First-principles data

Q: What does transition-state theory on optB88-vdW//r2SCAN+rVV10 give for the reaction [C6H5O3P]H* + MoCl5 → [C6H5O3P]MoCl4* + HCl at a full inhibitor layer of phenylphosphonic acid (bound by PhPO3H2 → PC6H6O3* + ½ H2; 4.5 per nm²), less one molecule per cell, on clean (100) surface of TiN (1.78 nm² supercell, gas pressure 10 Pa) (remark: not checked against measurements; an unconfirmed saddle; each molecule is taken to wait as the bound ion; the adsorbed precursor is ionized, so this holds only at about one per cell; with estimated vibrations)?
A: The log10 of the rate constant from the adsorbed state in s⁻¹ at 400 °C is -5.2.

Q: What does transition-state theory on rev-vdW-DF2//r2SCAN+rVV10 give for the reaction RuO4 → RuO4* (with its Ru=O added across a bond of the surface's Si, which opens) on (101)-oriented α-cristobalite SiO2 capped with 4.9 OCH3 per nm² of surface (1.63 nm² supercell, gas pressure 10 Pa) (remark: this method missed its lab check on sticking probabilities; with estimated vibrations)?
A: The log10 of the rate constant from the adsorbed state in s⁻¹ at 250 °C is -7.1.

Task: estimate the transition-state theory on optB88-vdW//r2SCAN+rVV10 result for the reaction [C4H9S]* + Ru(EtCp)2 → EtCp* + [C4H9S]Ru(EtCp) (Ru(EtCp)2 = bis(ethylcyclopentadienyl)ruthenium) at a full inhibitor layer of butanethiol (bound by BuSH → C4H9S* + ½ H2; 7.0 per nm²), less one molecule per cell, on bare rhodium(111) (0.99 nm² supercell, gas pressure 10 Pa) (remark: not checked against measurements; an inhibitor lifts off the surface, over an unknown barrier; from a constrained structure, not a true saddle; its electronic state is in doubt; r2SCAN+rVV10's magnetism here may be an artefact; the reference layer relaxed to a lower form; with estimated vibrations).
Answer: log10 of the rate constant from the adsorbed state in s⁻¹ at 250 °C -55.0

Q: What does transition-state theory on ωB97M-V//r2SCAN+rVV10 give for the reaction HfCl4 → HfCl3* + Cl* at a full inhibitor layer of pinacolborane (bound by HBpin + H* → BC6H12O2* + H2; 3.3 per nm²) on amorphous HfO2 with 6.7 OH/nm² (1.19 nm² supercell, gas pressure 10 Pa) (remark: not checked against measurements; from a constrained structure, not a true saddle; one patch of a glass that a learned potential made; the top may be a constrained point on the way into the layer; with estimated vibrations)?
A: The log10 of the rate constant from the adsorbed state in s⁻¹ at 250 °C is -18.7.

Task: estimate the transition-state theory on rev-vdW-DF2//r2SCAN+rVV10 result for the reaction Ru(tmm)(CO)3 → C7H5O3Ru* + H* (by C-H scission; Ru(tmm)(CO)3 = tricarbonyl(trimethylenemethane)ruthenium) at a full inhibitor layer of ethanol (bound by EtOH → C2H5O* + ½ H2; 5.4 per nm²), less one molecule per cell, on bare Co(0001) (1.47 nm² cell, gas at 10 Pa) (remark: not checked against measurements; from a constrained structure, not a true saddle; the inhibitors move aside, over an unknown barrier; the reference layer relaxed to a lower form; the top may be a constrained point on the way into the layer; with estimated vibrations).
Answer: log10 of the rate constant from the adsorbed state in s⁻¹ at 250 °C 4.2, log10 of the backward rate constant (s⁻¹) at 250 °C 10.0 and log10 of the probability of reaction per gas-surface collision at 250 °C -10.5

Q: What does transition-state theory on ωB97M-V//r2SCAN+rVV10 give for the reaction Si-H* + SiH3Cl → Si-Cl* + SiH4 on Si0.5Ge0.5(100)-(2×1) with the dangling bond of each dimer atom saturated by one H (1.22 nm² supercell, gas pressure 10 Pa) (remark: r2SCAN+rVV10 missed its lab check on sticking probabilities; one random arrangement of the alloy; with estimated vibrations)?
A: The log10 of the rate constant from the adsorbed state in s⁻¹ at 250 °C is -5.3.

Q: What does transition-state theory on ωB97M-V//r2SCAN+rVV10 give for the reaction HfCl4 → HfCl3* + Cl* at a full inhibitor layer of butanethiol (bound by BuSH + OH* → C4H9S* + H2O; 5.8 per nm²), less one molecule per cell, on hydroxylated hexagonal La2O3(0001), with 10.0 OH per nm² (1.20 nm² cell, gas at 10 Pa) (remark: not checked against measurements; from a constrained structure, not a true saddle; other bonds change too; the inhibitors move aside, over an unknown barrier; the slab has a lower form; the surface has many forms, and lower ones may exist; the top may be a constrained point on the way into the layer; with estimated vibrations)?
A: The log10 of the rate constant from the adsorbed state in s⁻¹ at 250 °C is 7.8.

Task: estimate the transition-state theory on HSE06-D3(BJ)//r2SCAN+rVV10 result for the reaction HfCp2Me2 → Hf(C5H5)2Me* + Me* (HfCp2Me2 = bis(cyclopentadienyl)dimethylhafnium) on (0001) surface of wurtzite CoO bearing 5.7 bridging OH groups per square nanometre, representing cobalt native oxide (1.40 nm² supercell, gas pressure 10 Pa) (remark: r2SCAN+rVV10 missed its lab check on sticking probabilities; a lower path may exist).
Answer: log10 of the rate constant from the adsorbed state in s⁻¹ at 250 °C 6.1

Task: estimate the transition-state theory on rev-vdW-DF2//r2SCAN+rVV10 result for the reaction Mo(CO)6 → Mo(CO)6* (between the inhibitors) at a full inhibitor layer of C6H6 (bound by C6H6 → C6H5* + ½ H2; 2.6 per nm²) on bare molybdenum(110) (1.54 nm² supercell, gas pressure 10 Pa) (remark: not checked against measurements; from a constrained structure, not a true saddle; the inhibitors move aside, over an unknown barrier; the top is only an upper limit; the top may be a constrained point on the way into the layer; with estimated vibrations).
Answer: log10 of the rate constant from the adsorbed state in s⁻¹ at 250 °C 2.5, log10 of the backward rate constant (s⁻¹) at 250 °C -13.7 and log10 of the probability of reaction per gas-surface collision at 250 °C -10.7

Q: What does transition-state theory on optB88-vdW//r2SCAN+rVV10 give for the reaction Hf(NMe2)4 → Hf(NMe2)3* + NMe2* (Hf(NMe2)4 = tetrakis(dimethylamido)hafnium) at a full inhibitor layer of diethyl disulfide (bound by Et2S2 → 2 C2H5S*; 2.7 per nm²), less one molecule per cell, on bare W(110) (1.48 nm² cell, gas at 10 Pa) (remark: not checked against measurements; an unconfirmed saddle; the inhibitors move aside, over an unknown barrier; the reference layer relaxed to a lower form; with estimated vibrations)?
A: The log10 of the rate constant from the adsorbed state in s⁻¹ at 250 °C is 1.9.

Q: What does transition-state theory on optB88-vdW//r2SCAN+rVV10 give for the reaction Ru(tmm)(CO)3 → Ru(tmm)(CO)2* + CO* (Ru(tmm)(CO)3 = tricarbonyl(trimethylenemethane)ruthenium) at a full inhibitor layer of acetic acid (bound by AcOH → C2H3O2* + ½ H2; 7.2 per nm²) on bare platinum(111) (1.67 nm² supercell, gas pressure 10 Pa) (remark: not checked against measurements; from a constrained structure, not a true saddle; the inhibitors move aside, over an unknown barrier; with estimated vibrations)?
A: The log10 of the rate constant from the adsorbed state in s⁻¹ at 250 °C is -23.1.

Q: What does transition-state theory on optB88-vdW//r2SCAN+rVV10 give for the reaction Si2H6 → SiH2(SiH3)* + H* on H-capped germanium (100)-(2×1) surface, one H on each atom of the dimers (1.28 nm² supercell, gas pressure 10 Pa) (remark: r2SCAN+rVV10 missed its lab check on sticking probabilities; with estimated vibrations)?
A: The log10 of the rate constant from the adsorbed state in s⁻¹ at 250 °C is -2.8.

Q: What does transition-state theory on optB88-vdW//r2SCAN+rVV10 give for the reaction RuO4 → RuO4* (between the inhibitors) at a full inhibitor layer of butanoic acid (bound by nPrCOOH → C4H7O2* + ½ H2; 6.3 per nm²), less one molecule per cell, on bare ruthenium(0001) (1.57 nm² supercell, gas pressure 10 Pa) (remark: not checked against measurements; from a constrained structure, not a true saddle; the adsorbed precursor is ionized, so this holds only at about one per cell; the inhibitors move aside, over an unknown barrier; the top may be a constrained point on the way into the layer; with estimated vibrations)?
A: The log10 of the rate constant from the adsorbed state in s⁻¹ at 250 °C is 4.0.

Q: What does transition-state theory on r2SCAN+rVV10 give for the reaction [C5H7O2]* + Hf(NMe2)4 → NMe2* + [C5H7O2]Hf(NMe2)3* (Hf(NMe2)4 = tetrakis(dimethylamido)hafnium) at a full inhibitor layer of acetylacetone (enol) (bound by Hacac + OH* → C5H7O2* + H2O; 3.6 per nm²) on amorphous Al2O3 with 7.2 OH/nm² (1.11 nm² supercell, gas pressure 10 Pa) (remark: not checked against measurements; from a constrained structure, not a true saddle; one patch of a glass that a learned potential made; the slab has a lower form; the top may be a constrained point on the way into the layer; with estimated vibrations)?
A: The log10 of the rate constant from the adsorbed state in s⁻¹ at 250 °C is -9.1.

Task: estimate the transition-state theory on optB88-vdW//r2SCAN+rVV10 result for the reaction MoO2Cl2 → MoO2Cl* + Cl* (opening one of the surface's Si-Si bonds) on H-capped silicon (100)-(2×1) surface, one H on each atom of the dimers (1.18 nm² supercell, gas pressure 10 Pa) (remark: r2SCAN+rVV10 missed its lab check on sticking probabilities; a lower path may exist; a lower, reacted state exists; a spin crossing wasn't calculated; other bonds change too; with estimated vibrations).
Answer: log10 of the rate constant from the adsorbed state in s⁻¹ at 250 °C 0.3

Task: estimate the transition-state theory on ωB97M-V//r2SCAN+rVV10 result for the reaction Mo(cht)(CO)2* + H2 → MoH(CO)2(cht·H)* (with further changes of bonds) on a-Ta2O5:OH (4.7 per nm²) with Mo(cht)(CO)2* from the Mo(cht)(CO)3 → Mo(cht)(CO)2* + CO step (1.27 nm² supercell, gas pressure 10 Pa) (remark: not checked against measurements; a higher saddle may lie on the way; one patch of a glass that a learned potential made; other bonds change too; the slab has a lower form).
Answer: log10 of the rate constant from the adsorbed state in s⁻¹ at 250 °C -4.4

Q: What does transition-state theory on HSE06-D3(BJ)//r2SCAN+rVV10 give for the reaction Hf(MeCp)2Me(OMe) → Hf(MeCp)2(OMe)* + Me* (opening one of the surface's Si-N bonds; Hf(MeCp)2Me(OMe) = methoxo(methyl)bis(methylcyclopentadienyl)hafnium) on amorphous Si3N4 surface with 4.3 F atoms and 4.3 NH groups per nm² (1.16 nm² supercell, gas pressure 10 Pa) (remark: r2SCAN+rVV10 missed its lab check on sticking probabilities; its edge-sharing tetrahedra may be unusually reactive; one patch of a glass that a learned potential made; the saddle may be that of another motion; the slab has a lower form; with estimated vibrations)?
A: The log10 of the rate constant from the adsorbed state in s⁻¹ at 250 °C is -1.9.

Task: estimate the transition-state theory on rev-vdW-DF2//r2SCAN+rVV10 result for the reaction [C6H6N]* + AlEt3 → Et* + [C6H6N]AlEt2 (AlEt3 = triethylaluminium) at a full inhibitor layer of aniline (bound by aniline → C6H6N* + ½ H2; 5.4 per nm²), less one molecule per cell, on bare copper(111) (1.48 nm² supercell, gas pressure 10 Pa) (remark: not checked against measurements; a lower path may exist; from a constrained structure, not a true saddle; with estimated vibrations).
Answer: log10 of the rate constant from the adsorbed state in s⁻¹ at 250 °C -13.4

Task: estimate the transition-state theory on HSE06-D3(BJ)//r2SCAN+rVV10 result for the reaction Mo(MeCp)(CO)2(NO) → Mo(CO)2(NO)* + MeCp* (Mo(MeCp)(CO)2(NO) = dicarbonyl(methylcyclopentadienyl)(nitrosyl)molybdenum) on a-WO3 surface (4.1 OH nm⁻²) representing the native oxide of tungsten (1.46 nm² supercell, gas pressure 10 Pa) (remark: r2SCAN+rVV10 missed its lab check on sticking probabilities; from a constrained structure, not a true saddle; one patch of a glass that a learned potential made; with estimated vibrations).
Answer: log10 of the rate constant from the adsorbed state in s⁻¹ at 250 °C 1.1

Q: What does transition-state theory on rev-vdW-DF2//r2SCAN+rVV10 give for the reaction O-[C6H11]* + HfCl4 → O-HfCl3* + [C6H11]Cl at a full inhibitor layer of 3-hexyne (bound by hexyne + H* → C6H11*; 2.8 per nm²) on Cu2O(100) model of the Cu native oxide, with 5.6 bridging OH sites per nm² (1.43 nm² supercell, gas pressure 10 Pa) (remark: not checked against measurements; a higher saddle may lie on the way; an unconfirmed saddle; with estimated vibrations)?
A: The log10 of the rate constant from the adsorbed state in s⁻¹ at 250 °C is -15.7.

Q: What does transition-state theory on optB88-vdW//r2SCAN+rVV10 give for the reaction Hf(OiPr)4 → C12H27HfO4* + H* (by C-H scission, with the H going to the surface's N; Hf(OiPr)4 = tetraisopropoxohafnium) on bare cubic TaN(100), distorted (1.54 nm² cell, gas at 10 Pa) (remark: r2SCAN+rVV10 missed its lab check on sticking probabilities; a structure isn't fully relaxed; its electronic state is in doubt; the ideal slab's distortion is peculiar to this cell; with estimated vibrations)?
A: The log10 of the rate constant from the adsorbed state in s⁻¹ at 250 °C is -0.6.